Computed values

| formula | space group | system | theory | remark | result |
|---|---|---|---|---|---|
| AuRhGeSe4 | Imma | - | r2SCAN meta-GGA | doubtful: the gap is so narrow that the bands may be inverted | hole conductivity effective mass (directional harmonic mean) 0.509 m_e |
| Al₃AsBP₃ | Pmm2 | (1 0 0)-oriented surface, 9.2 Å thick film | r2SCAN meta-GGA | - | calculated bandgap energy 0.44 eV |
| NbO₄V | P2/c | substitutional fluorine impurity at the oxygen site (F_O) (next to 2 Nb and 1 V), sublattice concentration 1/16 | r2SCAN meta-GGA | - | total spin magnetic moment of the cell 9 Bohr magnetons; largest atomic spin magnetic moment 1.893 Bohr magnetons |
| Cu3Au-type Cu₃Pt | - | substitutional lutetium impurity at the platinum site (Lu_Pt), sublattice concentration 1/8 | r2SCAN meta-GGA | - | substitution energy 0.41 eV |
| L12 FePd₃ | - | substitutional arsenic impurity at the iron site (As_Fe), sublattice concentration 1/8 | DFT (PBEsol) | doubtful | substitution energy -0.50 eV |
| ordered W₀.₇₅Mo₀.₂₅S₀.₇₅Te₁.₂₅ | P1 | neutral tungsten-site vacancy (V_W) (site 1 of 3), pure-element reservoirs, 24-atom supercell | DFT-LDA | doubtful: it includes the strain energy of another functional's geometry | formation energy 3.07 eV |
| ReSTe | I4̄m2 | substitutional ruthenium impurity at the rhenium site (Ru_Re), sublattice concentration 1/8 | PET-OMat-S+D3(BJ) (machine-learned potential) | - | substitution energy 0.43 eV |
| Rb2RuI6 | Fm-3m | (111) surface, 12.7 Å film | r2SCAN+rVV10 | - | largest atomic spin magnetic moment 1.514 Bohr magnetons |
| Y3Ru2Ni | P4/mmm | - | r2SCAN+rVV10 | - | N(E) within ~0.2 eV of EF 0.366 states/eV per atom |
| delafossite CoO₂Pd | - | - | PBEsol+DMFT | - | largest paramagnetic-state d-shell local moment at long times 0.093 Bohr magnetons; maximum equal-time d-shell moment 1.032 Bohr magnetons |
| LaO₉Ta₃ | Pnma | neutral lanthanum self-interstitial (Laᵢ), pure-element reservoirs, 52-atom supercell | DFT (PBEsol) | - | formation energy -0.32 eV |
| FeCo2Al3 | P4/mmm | (110) surface, 8.0 Å film | PBEsol+DMFT | - | largest paramagnetic-state d-shell local moment at long times 1.746 Bohr magnetons; maximum equal-time d-shell moment 2.207 Bohr magnetons; quasiparticle mass enhancement 2.481 |
| Li2CdSb | - | (110) film, about 7 Å thick, with Tl for the outermost Cd | DFT (PBEsol) | - | nearest-neighbor distance averaged over all atoms 2.860 Å; height difference Δz between the highest and lowest atoms 5.418 Å; substituent–host NN distance in the slab 2.988 Å |
| ordered Zn₀.₇₅Hg₀.₂₅S₀.₅Se₀.₅ | C2 | - | DFT (PBEsol) | - | conduction-band effective mass 0.09 m_e |
| Ba4As | I4/m | - | DFT (PBEsol) | - | unit-cell edge length a 10.72 Å; unit cell dimension c 4.135 Å |
| Mg3Y3CuSi2 | P-62m | - | DFT (PBEsol) | - | cell volume per atom 20.6 Å³/atom |
| YTlGeBr6 | P312 | neutral Tl interstitial, 27-atom cell | LAK | - | total spin magnetic moment of the cell 1 Bohr magnetons; largest atomic spin magnetic moment 0.112 Bohr magnetons |
| Zr2AlN | R-3m | (11-20) surface, 6.4 Å film | DFT (PBEsol) | - | work function φ 3.10 eV |
| Co₂La₃Sn₇ | P2/m | - | HSE06 hybrid DFT | - | N(E) within ~0.4 eV of EF 0.476 states/eV per atom |
| F₆HSnTl | P1 | substitutional antimony impurity at the tin site (Sb_Sn), sublattice concentration 1/4 | HSE06 hybrid DFT | doubtful: it includes the strain energy of another functional's geometry | substitution energy 1.80 eV |
| CuPd₁₂PtTa₂ | I4/mmm | - | r2SCAN+SOC | doubtful: it includes the strain energy of another functional's geometry | E_form -0.33 eV per atom |
| Fe₂Pt₂V | C2/m | (1 0 0)-oriented surface, 8.9 Å thick film | DFT (PBEsol) | doubtful | γ_surf 2.57 J m⁻² |
| Ba₄BiOSb | I4mm | - | MACE-MPA-0 (machine-learned potential) | - | E_form -1.51 eV per atom |
| AuPd₂Zn | Fm3̄m | - | r2SCAN+SOC | - | cell volume per atom 15.2 Å³/atom |